DFT results

Crystal & Space group & System & Theory & Remark & Result \\
\hline
Cu3Ru & Pm-3m, cubic & - & HSE06 hybrid DFT & - & wavenumber of the lowest-lying optical phonon at the Brillouin zone centre (negative if imaginary) 161.1 1/cm \\
PdNiSi & P42/mmc & - & DFT (PBEsol) & - & wavenumber of the lowest-lying optical phonon at the Brillouin zone centre (negative if imaginary) 135.0 1/cm; ρ_ab (phonon-limited, 300 K) 7.858 μΩ-cm; c-axis resistivity due to electron-phonon scattering at 300 K 5.081 μΩ-cm; electron-phonon coupling constant λ 0.226; electronic mean free path at T = 300 K 19.02 nm \\
CuAgBa2 & R3m, rhombohedral & (11-20) in-plane biaxial strain of -1% & MACE-MPA-0 (machine-learned potential) & - & wavenumber of the lowest-lying optical phonon at the Brillouin zone centre (negative if imaginary) 50.23 1/cm \\
Al2ZnTi3 & P4/mmm, tetragonal & - & HSE12 & - & wavenumber of the lowest-lying optical phonon at the Brillouin zone centre (negative if imaginary) 120.5 1/cm \\
Sn2S & P63/mmc, hexagonal & - & r2SCAN meta-GGA & - & wavenumber of the lowest-lying optical phonon at the Brillouin zone centre (negative if imaginary) -60.53 1/cm \\
Sn7Se5Te2 & R-3m & - & SevenNet-0 (machine-learned potential) & - & wavenumber of the lowest-lying optical phonon at the Brillouin zone centre (negative if imaginary) -48.80 1/cm \\
Nb5Mo3 & P4/mmm & at 1.5 GPa & DFT (PBEsol) & - & wavenumber of the lowest-lying optical phonon at the Brillouin zone centre (negative if imaginary) 59.01 1/cm \\
Hg2PbGeP4 & I-4 & - & DFT (PBEsol) & - & wavenumber of the lowest-lying optical phonon at the Brillouin zone centre (negative if imaginary) 35.34 1/cm \\
Pt2Se3Te & P3m1, trigonal & - & r2SCAN+D3(BJ) & - & wavenumber of the lowest-lying optical phonon at the Brillouin zone centre (negative if imaginary) 34.19 1/cm \\
Be4Pb2S3Se3 & P3m1, trigonal & in the unit cell of Hg2Be4S3Se3 & r2SCAN meta-GGA & - & wavenumber of the lowest-lying optical phonon at the Brillouin zone centre (negative if imaginary) -64.41 1/cm \\
SnIn2Rh2 & P-3m1, trigonal & (0001) in-plane biaxial strain of +3% & r2SCAN meta-GGA & - & wavenumber of the lowest-lying optical phonon at the Brillouin zone centre (negative if imaginary) 90.60 1/cm \\
V4C3 & Cmmm, orthorhombic & - & GFN1-xTB (tight binding) & - & wavenumber of the lowest-lying optical phonon at the Brillouin zone centre (negative if imaginary) 149.6 1/cm \\
CuAg2Mo2 & I4mm, tetragonal & 8 GPa & EAM (force field) & doubtful: it relaxed to a cell whose proportions differ from the given one's by over 8% & wavenumber of the lowest-lying optical phonon at the Brillouin zone centre (negative if imaginary) 84.01 1/cm \\
AlHgSBr & P3m1, trigonal & - & HSE06+D3 & - & wavenumber of the lowest-lying optical phonon at the Brillouin zone centre (negative if imaginary) 15.01 1/cm \\
BaLi2SbP & I4mm, tetragonal & - & PET-MAD-S 1.6 (machine-learned potential) & - & wavenumber of the lowest-lying optical phonon at the Brillouin zone centre (negative if imaginary) 90.15 1/cm \\
Mg3BeSeTe3 & Cm, monoclinic & - & r2SCAN meta-GGA & - & wavenumber of the lowest-lying optical phonon at the Brillouin zone centre (negative if imaginary) 42.03 1/cm; direction-averaged optical dielectric constant 5.301; mean long-wavelength refractive index 2.302 \\
Cs3AuBr2 & I4/mmm & on the lattice of Cs3AuI2 & PET-MAD-S 1.6+D3(BJ) (machine-learned potential) & - & wavenumber of the lowest-lying optical phonon at the Brillouin zone centre (negative if imaginary) 20.83 1/cm \\
BiSrRbBr6 & P312, trigonal & - & CAM-B3LYP & - & wavenumber of the lowest-lying optical phonon at the Brillouin zone centre (negative if imaginary) 22.97 1/cm \\
chalcopyrite copper indium telluride & - & shear strain of +5.4% between the [110] and [001] directions & r2SCAN meta-GGA & - & wavenumber of the lowest-lying optical phonon at the Brillouin zone centre (negative if imaginary) 51.04 1/cm \\
In5Pd2Sr & Immm, orthorhombic & - & MACE-MPA-0 (machine-learned potential) & - & wavenumber of the lowest-lying optical phonon at the Brillouin zone centre (negative if imaginary) 45.84 1/cm \\
Cd3Se2Te & P3m1, trigonal & (0001) in-plane biaxial strain of +3% & bond-order (force field) & - & wavenumber of the lowest-lying optical phonon at the Brillouin zone centre (negative if imaginary) 27.16 1/cm \\
NiCu5Pt2 & I4/mmm, tetragonal & (100) in-plane biaxial strain of +1% & PET-OMAD-S (machine-learned potential) & - & wavenumber of the lowest-lying optical phonon at the Brillouin zone centre (negative if imaginary) 59.08 1/cm \\
LiNa3Se2 & P-4m2, tetragonal & - & MACE-MPA-0 (machine-learned potential) & - & wavenumber of the lowest-lying optical phonon at the Brillouin zone centre (negative if imaginary) 83.43 1/cm \\
Ga2Al2PAs3 & Cm & - & DFT (PBEsol) & - & wavenumber of the lowest-lying optical phonon at the Brillouin zone centre (negative if imaginary) 64.55 1/cm \\
HfAu4 & I4/m & - & DFT-LDA & - & wavenumber of the lowest-lying optical phonon at the Brillouin zone centre (negative if imaginary) 93.67 1/cm \\
Ti5Ta3 & P4/mmm, tetragonal & - & PET-MAD-S 1.6 (machine-learned potential) & - & wavenumber of the lowest-lying optical phonon at the Brillouin zone centre (negative if imaginary) 50.91 1/cm \\
B2 CuPd & Pm-3m, cubic & (111) in-plane biaxial strain of -1.5% & HISS & - & wavenumber of the lowest-lying optical phonon at the Brillouin zone centre (negative if imaginary) 203.6 1/cm \\
AlMgPSe & R3m, rhombohedral & - & PET-OMat-S (machine-learned potential) & - & wavenumber of the lowest-lying optical phonon at the Brillouin zone centre (negative if imaginary) 75.60 1/cm \\
Ga2In3As5 & R3m, rhombohedral & - & r2SCAN meta-GGA & - & wavenumber of the lowest-lying optical phonon at the Brillouin zone centre (negative if imaginary) 34.87 1/cm; isotropic average of the lattice thermal conductivity tensor at 300 K 15.84 W m⁻¹ K⁻¹; in-plane (⊥ c) lattice thermal conductivity at 300 K 17.07 W m⁻¹ K⁻¹; average κ_L at 300 K (isotopically pure) 15.93 W m⁻¹ K⁻¹ \\
Cu2ZnGeS3Te & Cm & +1.5% shear strain between [001] and [010] & DFT (PBEsol) & - & wavenumber of the lowest-lying optical phonon at the Brillouin zone centre (negative if imaginary) 67.70 1/cm \\
Ba2AsPS6 & R3, rhombohedral & - & r2SCAN+D3(BJ) & - & wavenumber of the lowest-lying optical phonon at the Brillouin zone centre (negative if imaginary) -60.70 1/cm \\
Cu8Ru3Ni & P-3m1, trigonal & in the unit cell of Co3NiCu8 & r2SCAN meta-GGA & - & wavenumber of the lowest-lying optical phonon at the Brillouin zone centre (negative if imaginary) 108.6 1/cm \\